{"formula": "RhNiHf2", "sg": "P2_1/m, no. 11", "xc": "r2SCAN meta-GGA", "⟨q_Bader⟩(Hf) [e]": 1.56, "⟨q_Bader⟩(Ni) [e]": -1.28, "⟨q_Bader⟩(Rh) [e]": -1.83}
{"formula": "InHgTlI2", "sg": "P2_1/m, no. 11", "xc": "r2SCAN+rVV10", "⟨q_Bader⟩(Tl) [e]": 0.53, "⟨q_Bader⟩(Hg) [e]": -0.05, "⟨q_Bader⟩(In) [e]": 0.65, "⟨q_Bader⟩(I) [e]": -0.57}
{"formula": "Y2Ni9Al", "sg": "Cmmm", "xc": "r2SCAN meta-GGA", "⟨q_Bader⟩(Y) [e]": 1.72, "⟨q_Bader⟩(Ni) [e]": -0.58, "⟨q_Bader⟩(Al) [e]": 1.77}
{"formula": "SrS", "sg": "Pm-3m", "xc": "r2SCAN meta-GGA", "⟨q_Bader⟩(Sr) [e]": 1.51, "⟨q_Bader⟩(S) [e]": -1.51}
{"formula": "CuNi14Co", "sg": "Amm2, no. 38", "xc": "r2SCAN meta-GGA", "⟨q_Bader⟩(Co) [e]": 0.21, "⟨q_Bader⟩(Ni) [e]": -0.01, "⟨q_Bader⟩(Cu) [e]": 0.00}
{"formula": "InZnYTe3", "sg": "Cmcm, no. 63", "xc": "r2SCAN+rVV10", "⟨q_Bader⟩(Y) [e]": 1.84, "⟨q_Bader⟩(Zn) [e]": 0.48, "⟨q_Bader⟩(In) [e]": 0.60, "⟨q_Bader⟩(Te) [e]": -0.97}
{"formula": "ZnWTa2", "sg": "P4/mmm, no. 123", "xc": "r2SCAN meta-GGA", "⟨q_Bader⟩(Ta) [e]": 0.73, "⟨q_Bader⟩(W) [e]": -0.78, "⟨q_Bader⟩(Zn) [e]": -0.68}
{"formula": "SnAg3Y2S6", "sg": "C2/m, no. 12", "xc": "r2SCAN meta-GGA", "⟨q_Bader⟩(Ag) [e]": 0.50, "⟨q_Bader⟩(Y) [e]": 2.02, "⟨q_Bader⟩(Sn) [e]": 1.30, "⟨q_Bader⟩(S) [e]": -1.14}
{"formula": "SnIn3Rh3", "sg": "R-3m, no. 166", "xc": "r2SCAN meta-GGA", "⟨q_Bader⟩(Rh) [e]": -0.77, "⟨q_Bader⟩(In) [e]": 0.60, "⟨q_Bader⟩(Sn) [e]": 0.49}
{"formula": "Au2Pd3Ti4", "sg": "C2/m, no. 12", "xc": "r2SCAN meta-GGA", "⟨q_Bader⟩(Ti) [e]": 1.33, "⟨q_Bader⟩(Pd) [e]": -0.90, "⟨q_Bader⟩(Au) [e]": -1.30}
{"formula": "Ga3PtSc2YGe2", "sg": "Amm2, no. 38", "xc": "r2SCAN meta-GGA", "⟨q_Bader⟩(Y) [e]": 1.61, "⟨q_Bader⟩(Sc) [e]": 1.52, "⟨q_Bader⟩(Pt) [e]": -1.73, "⟨q_Bader⟩(Ga) [e]": 0.02, "⟨q_Bader⟩(Ge) [e]": -1.50}
{"formula": "SnIn3Pt4Y2", "sg": "P-4m2, no. 115", "xc": "r2SCAN meta-GGA", "⟨q_Bader⟩(Y) [e]": 1.82, "⟨q_Bader⟩(Pt) [e]": -1.30, "⟨q_Bader⟩(In) [e]": 0.42, "⟨q_Bader⟩(Sn) [e]": 0.29}
{"formula": "Ni3Y2", "sg": "Fdd2, no. 43", "xc": "r2SCAN meta-GGA", "⟨q_Bader⟩(Y) [e]": 1.50, "⟨q_Bader⟩(Ni) [e]": -1.00}
{"formula": "Rh5MgSc2Si2", "sg": "P4/mbm, no. 127", "xc": "r2SCAN meta-GGA", "⟨q_Bader⟩(Sc) [e]": 1.68, "⟨q_Bader⟩(Mg) [e]": 1.57, "⟨q_Bader⟩(Rh) [e]": -1.32, "⟨q_Bader⟩(Si) [e]": 0.84}
{"formula": "ThNaCsO3", "sg": "P2_1/m, no. 11", "xc": "r2SCAN meta-GGA", "⟨q_Bader⟩(Cs) [e]": 0.81, "⟨q_Bader⟩(Na) [e]": 0.85, "⟨q_Bader⟩(Th) [e]": 2.64, "⟨q_Bader⟩(O) [e]": -1.43}
{"formula": "AlZn8Cu2", "sg": "C2/m, no. 12", "xc": "r2SCAN meta-GGA", "⟨q_Bader⟩(Cu) [e]": -0.16, "⟨q_Bader⟩(Zn) [e]": -0.06, "⟨q_Bader⟩(Al) [e]": 0.83}
{"formula": "CaAg2In", "sg": "Fm-3m", "xc": "r2SCAN meta-GGA", "⟨q_Bader⟩(Ca) [e]": 1.36, "⟨q_Bader⟩(Ag) [e]": -0.64, "⟨q_Bader⟩(In) [e]": -0.09}
{"formula": "CoAu2Zn8", "sg": "Immm", "xc": "r2SCAN meta-GGA", "⟨q_Bader⟩(Co) [e]": -0.10, "⟨q_Bader⟩(Au) [e]": -0.99, "⟨q_Bader⟩(Zn) [e]": 0.26}
{"formula": "Pd2RhY6", "sg": "P2_1/c, no. 14", "xc": "r2SCAN meta-GGA", "⟨q_Bader⟩(Y) [e]": 1.23, "⟨q_Bader⟩(Rh) [e]": -2.41, "⟨q_Bader⟩(Pd) [e]": -2.48}
{"formula": "ordered W0.5Mo0.5S2", "sg": "Amm2, no. 38", "xc": "r2SCAN+rVV10", "⟨q_Bader⟩(W) [e]": 1.48, "⟨q_Bader⟩(Mo) [e]": 1.29, "⟨q_Bader⟩(S) [e]": -0.69}
{"formula": "Ti2Sc4Ge3N3", "sg": "C2/c, no. 15", "xc": "r2SCAN meta-GGA", "⟨q_Bader⟩(Sc) [e]": 1.61, "⟨q_Bader⟩(Ti) [e]": 1.51, "⟨q_Bader⟩(Ge) [e]": -1.19, "⟨q_Bader⟩(N) [e]": -1.96}
{"formula": "Ni3Co2Ti4", "sg": "C2/m, no. 12", "xc": "r2SCAN meta-GGA", "⟨q_Bader⟩(Ti) [e]": 1.27, "⟨q_Bader⟩(Co) [e]": -1.02, "⟨q_Bader⟩(Ni) [e]": -1.02}
{"formula": "IrHf2", "sg": "I4/mcm, no. 140", "xc": "r2SCAN meta-GGA", "⟨q_Bader⟩(Hf) [e]": 1.23, "⟨q_Bader⟩(Ir) [e]": -2.47}
{"formula": "ordered Mg0.5Cd0.5Ga2S4", "sg": "P-4, no. 81", "xc": "r2SCAN meta-GGA", "⟨q_Bader⟩(Mg) [e]": 1.68, "⟨q_Bader⟩(Cd) [e]": 0.95, "⟨q_Bader⟩(Ga) [e]": 1.32, "⟨q_Bader⟩(S) [e]": -0.99}
{"formula": "NH4TlCl3", "sg": "P1", "xc": "r2SCAN+rVV10", "⟨q_Bader⟩(Tl) [e]": 1.06, "⟨q_Bader⟩(N) [e]": -1.15, "⟨q_Bader⟩(H) [e]": 0.49, "⟨q_Bader⟩(Cl) [e]": -0.63}
{"formula": "AuTeCl7", "sg": "P-1, no. 2", "xc": "r2SCAN+rVV10", "⟨q_Bader⟩(Au) [e]": 0.83, "⟨q_Bader⟩(Te) [e]": 1.87, "⟨q_Bader⟩(Cl) [e]": -0.39}
{"formula": "PdNi2Y4", "sg": "I-42d, no. 122", "xc": "r2SCAN meta-GGA", "⟨q_Bader⟩(Y) [e]": 1.49, "⟨q_Bader⟩(Ni) [e]": -1.98, "⟨q_Bader⟩(Pd) [e]": -2.01}
{"formula": "RhVZr2", "sg": "P4/mmm, no. 123", "xc": "r2SCAN meta-GGA", "⟨q_Bader⟩(Zr) [e]": 1.17, "⟨q_Bader⟩(V) [e]": -0.55, "⟨q_Bader⟩(Rh) [e]": -1.78}
{"formula": "Zn2BiNaF8", "sg": "Cmmm, no. 65", "xc": "r2SCAN meta-GGA", "⟨q_Bader⟩(Na) [e]": 0.90, "⟨q_Bader⟩(Bi) [e]": 2.26, "⟨q_Bader⟩(Zn) [e]": 1.52, "⟨q_Bader⟩(F) [e]": -0.78}
{"formula": "HfPd5Sb", "sg": "P4/mmm", "xc": "r2SCAN meta-GGA", "⟨q_Bader⟩(Hf) [e]": 1.87, "⟨q_Bader⟩(Pd) [e]": -0.46, "⟨q_Bader⟩(Sb) [e]": 0.43}
{"formula": "Sc2Ba2O5", "sg": "Ima2, no. 46", "xc": "r2SCAN meta-GGA", "⟨q_Bader⟩(Ba) [e]": 1.53, "⟨q_Bader⟩(Sc) [e]": 2.02, "⟨q_Bader⟩(O) [e]": -1.42}
{"formula": "V2Sc2O7", "sg": "C2/m, no. 12", "xc": "r2SCAN+U", "⟨q_Bader⟩(Sc) [e]": 2.13, "⟨q_Bader⟩(V) [e]": 2.16, "⟨q_Bader⟩(O) [e]": -1.23}